Si2Cl6 adsorbed on Ni/Si-terminated NiSi(111) precovered with 6.9 CO per nm², 1.16 nm² cell; rev-vdW-DF2 (remark: the surface itself rearranges); net charge of the adsorbed species by Bader analysis 0.01 e; change in work function due to adsorption -0.28 eV; highest harmonic wavenumber of the adsorbate 599 cm^-1
V_Ga close to the coherent Al$_{0.25}$Ga$_{0.75}$N/GaN(0001) heterointerface, Al$_{0.25}$Ga$_{0.75}$N strained to GaN, 1.6 Å into the GaN from interface 2, the N face, (000-1), of GaN against Al0.25Ga0.75N, at a site bonded to 4 N; DFT (r2SCAN) (remark: one site in one model; a broken-symmetry spin state; the same calculation in HSE06 missed its lab check); U_eff = E(q+1) + E(q−1) − 2E(q) at q = 0 0.86 eV
dissociation of adsorbed SiHCl$_3$ into adsorbed SiHCl$_2$ and Cl on the Si/Ti-terminated Ti$_5$Si$_3$(0001) surface; harmonic transition-state theory on optB88-vdW//rev-vdW-DF2 (remark: the same calculation in rev-vdW-DF2 missed its lab check on barriers; the saddle has no imaginary mode on a rigid slab; the program warned about an electronic state; the barrier may be too low, as DFT didn't follow the whole path; it probably has a faster way to split); base-10 logarithm of the reactive sticking coefficient at 300 °C 0.0
bare 4H-SiC(11-20), etch step CHF3(g) → CF2 (on 1 C and 1 Si) + F (on 1 Si) + H (on 1 C) (CHF3 breaking its C-F bond), 1.07 nm² cell; r2SCAN+rVV10; zero-point vibrational energy correction to the adsorption energy before reaction 0.01 eV; zero-point contribution to the reaction energy, referenced to the separated reactants and taken to the product -0.02 eV
wurtzite BeO (P63mc), Mg on Be's site, neutral; HSE06 (partly with r2SCAN force constants) + T-matrix (remark: not checked against measurements); lowest-lying phonon scattering resonance frequency, phase-shift derived, sharp or broad 6.8 THz
HfSiO$_4$ in non-crystalline form, reaction Si-O + NH3 → Si-NH2 + H-O of one molecule with one Si-O bond, at one 1.62 Å bond picked as typical, with the attacked Si bonded to 4 O, and the leaving O to 2 Si at an angle of 138° to the bond; r2SCAN+rVV10 (remark: this method missed its lab check on reaction energies; a learned potential made the glass; other bonds change too; the search is unsure in glasses with a metal); energy of the product minus that of the free molecule plus the empty glass 0.62 eV
amorphous InGaZnO_x (In/Ga/Zn molar ratio 1/3/2), O atom (bonded to 3 Ga; 3.60 Å from the defect) at an O vacancy holding one H (charge -1; as H on metal; the missing O was bonded to 2 Ga and 1 Zn; nearest metals Ga at 1.5 Å, Ga at 1.7 Å, Zn at 2.3 Å, Ga at 3.2 Å and Ga at 3.3 Å); HSE06 on r2SCAN geometries (remark: such values missed their lab check; a learned potential made the glass; metals trap two of the electrons, and in HSE06 such forms are almost never as stable as charge +1); ¹⁷O quadrupolar coupling constant C_Q 6.49 MHz
Ni2Al3 (P-3m1), He trapped at a vacancy of Al, the lowest of the inequivalent Al sites, He next to 5 Ni and 3 Al; r2SCAN+rVV10 on rescaled r2SCAN geometries (remark: not checked against measurements; a lower form may have been missed; includes the vacancy's move to another kind of site); interstitial He–vacancy binding energy without zero-point correction (positive = attractive) 0.10 eV; zero-point-corrected vacancy binding energy E$_{bind}$ of interstitial He (ZPE from r2SCAN, positive when binding is favorable) 0.14 eV
rhombohedral bismuth triselenide (R$\bar{3}$m), B at an interstitial site (B$_{\mathrm{i}}$), with the pure elements as reservoirs; hybrid DFT (HSE06) (remark: a lower state may be missing; not checked against measurements); defect formation enthalpy with the Fermi energy at midgap 0.67 eV; most stable charge state with the Fermi level at midgap 3 e; defect formation energy of the +3 charge state for E$_F$ at the valence band edge -0.58 eV; defect formation energy of the +1 charge state for E$_F$ at the valence band edge 1.02 eV
4H-SiC:Mn (P63mc, [Mn] = 3.0×10²¹ cm⁻³, 6.25% of C sites), periodic array of neutral dopants, site beside 4 Si (hexagonal), at the undoped r2SCAN lattice, site symmetry m, no spin-orbit coupling; TASK on r2SCAN geometries (remark: not checked against measurements; another form is close in energy, and other methods may prefer it); mean energy of the minority-spin Mn d level in the conduction band above the valence band edge 4.38 eV; minority-spin Mn d resonant band minimum in the conduction band relative to the VBM 2.62 eV; top of the minority-spin Mn d-derived conduction-band states, measured from the valence band maximum 7.36 eV; occupancy of the minority-spin Mn d level in the conduction band 0.0 %; Mn projection of the minority-spin Mn d-like band in the CB 49 %
interstitial H in amorphous In-Sn-O with an In/Sn atomic ratio of 9/1, mean over sites; hybrid DFT (HSE06) (remark: a learned potential made the glass; not checked against measurements; some of its traps are shallow in r2SCAN, and may ionise in a larger cell); energy of a hydroxyl group with two neighbouring trapped electrons, referenced to the hydride (net charge -1) -0.24 eV
amorphous InGaZnO_x (In/Ga/Zn molar ratio 3/2/1), O atom (neighbours Ga at 1.81 Å (which has 4 O), In at 2.07 Å (5 O), In at 2.13 Å (6 O); 3.73 Å from the defect) at an O vacancy (charge 0; the missing O was bonded to 2 In, 1 Ga and 1 Zn; nearest metals Ga at 1.5 Å, In at 2.1 Å, In at 2.6 Å, Zn at 2.9 Å and Zn at 3.0 Å); LAK with a full core hole on r2SCAN geometries (remark: such values missed their lab check; a learned potential made the glass); chemical shift of the O K absorption edge onset vs. the same atom with the defect absent -0.28 eV; O K-edge NEXAFS centroid shift referenced to the same atom without the defect 0.21 eV
NiAl (Pm-3m), randomly placed Ir atoms on Ni sites, 2.8 per 100 lattice sites, or 6% of the Ni sites, atoms at rest, averaged over directions; r2SCAN + Kubo-Greenwood on PBEsol geometries; residual resistivity ρ$_0$ 11.5 μΩ·cm; residual electrical resistivity normalized by defect concentration 4.1 μΩ cm per % of sites
gas-phase protolysis NbCp(CO)4 + HCl → NbCl(CO)4 + CpH; ωB97X-D3(BJ); ΔS‡ (298 K, 1 bar, singlet path, vs. separated reactants) -145.7 J/(mol K); vibrational zero-point component of Δ‡H on the singlet PES referenced to the separated reactants 2.1 kJ/mol
a single V adatom at a close-packed step of V(110); r2SCAN+rVV10 (remark: this method missed its lab check on barriers; functionals disagree on its spin); activation energy for hopping down over the step edge, starting at the upper edge 1.415 eV; step-descent barrier by exchange, from the upper step edge 0.454 eV
monoclinic HfO$_2$(001) after amination, bearing bridging NH$_2$ at 3.8 nm⁻² and bridging OH at 3.8 nm⁻², band of the bend of OH bonded to two Hf (the lower in wavenumber of 2 such; 3 modes per cell) at the reacting site before the step N-H* + MoO2Cl2 → N-MoO2Cl* + HCl, 1.1 nm² cell; DFT (PBEsol) (remark: not checked against measurements; rough, from few k-points); sum of the two in-plane components of the infrared intensity per cell 280 km/mol
clean GaP(110), neutral N atom on P's site, 1.25 nm² cell; HSE06-D3(BJ)//r2SCAN+rVV10 (remark: r2SCAN+rVV10 missed its lab check); E$_{seg}$ (layer 6 → top layer), negative if favorable -0.35 eV; energy change on moving the atom from the sixth layer to the second layer -0.31 eV; total-energy difference E$_{3rd}$ layer − E$_{6th}$ layer 0.07 eV; E$_{seg}$(6→4), negative = favourable -0.03 eV
gas-phase ligand exchange Cu(acac)2 + SiH(CH3)3 → CuH(acac) + Si(CH3)3(OC(CH3)(CHC(CH3)(O))), acac: acetylacetonate; r2SCAN-D4//ωB97X-D3(BJ) (remark: not checked against measurements; the saddle lies below the separated products); enthalpy of the doublet transition state relative to the separated reactants at 298 K 90.7 kJ/mol
reaction Zr(CH3O)(MeCp)2(CH3)* → Zr(CH3O)(MeCp)2* + CH3* on Al-terminated D023-ZrAl3(110); RPBE//rev-vdW-DF2 (remark: the reactant is unbound in this method, so this means little); E$_a$ from the adsorbed reactant 0.58 eV
wurtzite aluminium nitride, Li at the Al position adjacent to a N vacancy defect (Li$_{\mathrm{Al}}$–Vac$_{\mathrm{N}}$), charge -2, spin 1/2, about Cs symmetry, nucleus: Li with 3 N at 1.98 to 2.02 Å, part of the defect, 3.14 Å from the atom with the most spin; hybrid DFT (HSE06); ⁷Li principal hyperfine coupling constant of smallest magnitude 0.39 MHz; intermediate-magnitude principal value of the ⁷Li hyperfine tensor -0.98 MHz; A(⁷Li) principal value (largest in magnitude) -2.03 MHz
an extra Cl atom in amorphous Mo2C, in one cell, at the highest saddle of the easiest endless path, with nearby atoms Mo 2.34, Mo 2.39, Mo 2.39, Mo 2.53, C 2.64, Mo 2.87 Å away, without zero-point energy; PBEsol on rescaled r2SCAN geometries (remark: not checked against measurements; the glass itself settled at a site, which makes this unsure; a site's energy may be too low, if the glass itself settled; a most stable site has a host atom moved to another place, and a lower one may have been missed; an unconverged hop may be higher; for H in metallic glasses such barriers are mostly above the measured ones; a learned potential made the glass); activation energy for diffusion 2.89 eV
third intermediate in the aqueous cleavage of the Si-O bond of Si(OSiH3)(OH)2-OH (a cluster model of SiO2) by two HF, 3 further explicit waters, etchant at 1 mol/L, its parts already together, associative path; at this point: adduct; ωB97M-V/SMD//B3LYP-D4; Si-O Wiberg bond order (bond to the leaving group) 0.42; IAO atomic charge at the Si centre 1.93 e; IAO partial charge of the leaving oxygen atom -0.72 e; Si–F Wiberg index for the newly created bond 0.50
non-crystalline InGaZnO$_4$ formed by cooling at 270 kelvin per picosecond, O atom (bonded to 1 In, 2 Ga and 1 Zn; 2.61 Å from the defect) at an O vacancy with one H 2.3 Å away (charge -1; as H on metal; the missing O was bonded to 2 In and 2 Zn; the metals nearest to the vacant site are Zn at 1.6 Å, In at 1.8 Å, Zn at 1.9 Å, In at 2.3 Å and Ga at 3.4 Å); LAK on r2SCAN geometries (remark: such values missed their lab check; a learned potential made the glass; it may ionize in a larger cell; metals trap two of the electrons, and in HSE06 such forms are almost never as stable as charge +1; the sign means little, as η is near 1); ¹⁷O quadrupolar coupling constant C_Q 1.96 MHz
amorphous Si2N2O with 1.7 NH2, 3.4 OH and 3.4 NH per nm², etch step (*N)(*O)2Si(OH) + H2O(g) → (*O)2Si(OH)2 + *NH (H2O breaking the Si-N back bond, with a neighbouring group of the surface as the proton's relay), at the Si that starts bonded to O at 1.62, O at 1.63, O at 1.63 and N at 1.71 Å, whose 1.71 Å bond breaks, 1.18 nm² cell; rev-vdW-DF2//r2SCAN+rVV10 (remark: not checked against measurements; one patch of a glass that a learned potential made; one site of one small amorphous model; the surface is metastable, as it has a lower form); E$_{ads}$ of the reactant (negative if bound) -0.95 eV
MgO(100)-supported Fe_6 cluster (bare support), lowest heaped or upright form; r2SCAN+rVV10; r$_{min}$(Fe-Fe) within the cluster 2.26 Å; d$_{min}$(O_surf) 1.93 Å; overall charge state of the cluster from Bader charge analysis -0.23 e; Hirshfeld net spin population N↑ − N↓ of the cluster 17.9 μ_B; cluster–support adhesion energy, E$_{adh}$ (gas-phase cluster fixed in the adsorbed geometry as reference, positive for binding) 3.47 eV
exit-channel complex of the protolysis InCl$_3$(g) + HBr(g) → InBrCl$_2$(g) + HCl(g), singlet; PBE0-D3(BJ)//ωB97X-D3(BJ) (remark: not checked against measurements); H$_{rel}$ (298 K, separated reactants as zero) -49.7 kJ/mol
6-cation-layer free-standing (100) slab of α-PbO$_2$-structured GeO$_2$ (Pbcn), indexed on a 4.3 × 5.3 × 4.8 Å cell, with 1 H2O taken up on each face per 25 Å² cell; PBEsol on r2SCAN+rVV10 geometries (remark: the same calculation in r2SCAN+rVV10 missed its lab check); γ$_{surf}$ (mean of both faces, relative to the crystal and free H2O at 0 K) 0.39 J m⁻²; reaction energy per H$_2$O taken up by the bare film (negative if exothermic) -1.977 eV
hexagonal lanthanum(III) oxide (P$\bar{3}$m1), Y at the La position adjacent to interstitial O (Y$_{\mathrm{La}}$–O$_{\mathrm{i}}$), charge -1, spin 1/2, about Cs symmetry, nucleus: O with 1 O at 2.09 Å and 5 La at 2.35 to 3.22 Å, 2.09 Å from the atom with the most spin; hybrid DFT (HSE06) (remark: this charge is never the stable one); isotropic hyperfine parameter a for ¹⁷O -111 MHz; anisotropic ¹⁷O hyperfine coupling constant b (A∥ = a + 2b) -66.5 MHz; ¹⁷O NQCC -6.59 MHz; EFG asymmetry parameter η 0.16; spin-up minus spin-down electron count in the atom's Voronoi cell 0.421 electrons; atomic s spin population ρ$_s$ (PAW sphere) 0.016 electrons
o-Hf$_{0.5}$Zr$_{0.5}$O$_2$(100)/a-SiO$_2$ heterostructure, O vacancy with added F (charge +1; 0.7 Å into the orthorhombic Hf0.5Zr0.5O2 from the interface; nearest its centre are F at 0.0 Å, Zr at 2.1 Å and Hf at 2.2 Å) in a stack; PBEsol on HSE06 geometries (remark: atoms' shifts narrowly missed their lab check; one small model of the interface; the alloy is an ordered stand-in); initial-state O 1s BE shift due to the defect for the atom with the higher of 2 distinct values 2.8 Å from its center 0.23 eV; initial-state O 1s BE shift due to the defect for the atom with the lower of 2 distinct values 2.9 Å from its center 0.20 eV; initial-state O 1s BE shift due to the defect for the atom with the higher of 2 distinct values 2.9 Å from its center 0.29 eV; defect-induced initial-state Si 2p CLS of a single atom at 2.9 Å from the centre of the defect 0.31 eV; defect-induced initial-state Si 2p CLS of a single atom at 3.0 Å from the centre of the defect 0.25 eV; defect-induced initial-state O 1s CLS of a single atom at 3.0 Å from the centre of the defect 0.36 eV
bare InP(110), etch step *In + *PH2 + HBr(g) → *In-Br + PH3(g) (HBr turning PH2 into PH3; once the site has reacted with 2 HBr), 1.47 nm² cell; r2SCAN+rVV10 (remark: not checked against measurements; a better way to the gas may need less; a lower path may exist; the reference surface relaxed to a lower form); effective barrier including desorption, defined as the largest rise from any state to a later state 1.21 eV
single W adatom on the Mo_0.75Ir_0.25 top layer of Mo(110); DFT (PBEsol) (remark: not checked against measurements; the added element's arrangement is assumed); lowest-barrier direction's hop activation energy 1.373 eV; adatom–surface atom exchange barrier, E$_{ex}$ 1.659 eV
Rh(111) (clean), band of the antisymmetric C-H stretch of CH3 bonded to O (2 modes per cell) at the reacting site before the step OMe* → O* + CH3* (earlier: OMe is adsorbed alone), 1.0 nm² cell; rev-vdW-DF2 (remark: such values missed their lab check in r2SCAN+rVV10); ω$_{harm}$ (intensity-weighted mean) 3009 cm^-1